Simulation summary

Q: What does GGA-PBEsol give for Cr7V (space group I4/mmm, #139)?
A: The c33 is 520.1 GPa, the c44 is 97.53 GPa, the Poisson's ratio νH in the Hill approximation is 0.300, the longitudinal acoustic velocity (polycrystalline average) is 7.611 km s⁻¹, the transverse acoustic velocity vT in polycrystalline form is 4.071 km s⁻¹ and the ΘD (elastic) is 602.7 K.

Q: What does r²SCAN give for an arsenic dopant on a sulfur site (next to 5 Pb and 1 Sn) in Pb4S5Sn (space group C2/m, #12) (site fraction 1/15) (remark: doubtful)?
A: The substitutional energy is 1.23 eV.

Q: What does HSE12s give for the Ca5MgS6 (010) surface (space group C2/m, #12) (11.8 Å thick film)?
A: The computed direct gap Eg,dir is 3.355 eV.

Q: What does r²SCAN give for the Fe2Mn5Ni3 (110) surface (space group P4/mmm, #123) (6.0 Å thick film)?
A: The work function is 4.43 eV.

Task: estimate the r²SCAN+SOC result for a zinc dopant on a silver site in Ag2CaIn5 (space group Immm, #71) (site fraction 1/6) (remark: doubtful: it includes the strain energy of another functional's geometry).
Answer: substitutional energy 0.20 eV

Task: estimate the LDA result for the BaCaS2 (11-20) surface (space group P63/mmc, #194) (4.2 Å thick film) (remark: doubtful: it includes the strain energy of another functional's geometry).
Answer: surface formation energy 0.68 J m-2

Task: estimate the GGA-PBEsol result for Ga substituting for B in Fe2B (space group I4/mcm) (12.5% Ga).
Answer: electronic DOS in a window of about ±0.4 eV centered on the Fermi energy 0.862 states/eV per atom, spin polarization ratio near the Fermi energy -11.13 %, total magnetic moment per cell 27.85 μ_B and largest local magnetic moment (spin contribution) 1.844 μ_B

Q: What does mBEEF give for the (001) surface of Ba5P4 (space group Cmce) (12.5 Å film)?
A: The computed E_gap is 0.86 eV.

Task: estimate the r²SCAN result for an iodine dopant on a bromine site (site 2 of 3) in Br6K2Te (space group P21/c, #14) (site fraction 1/24).
Answer: substitutional energy 0.42 eV

Task: estimate the r²SCAN result for the AlHSiSr (11-20) surface (space group P3m1, #156) (4.2 Å thick film).
Answer: surface formation energy 0.96 J m-2

Task: estimate the GGA-PBEsol result for the (110) surface of Fr2NiCl6 (space group Fm-3m) (10.9 Å film).
Answer: electron affinity χ 5.91 eV

Task: estimate the LDA result for the Ag2S3Sb (010) surface (space group Imm2, #44) (11.8 Å thick film) (remark: doubtful: it includes the strain energy of another functional's geometry).
Answer: surface formation energy 0.35 J m-2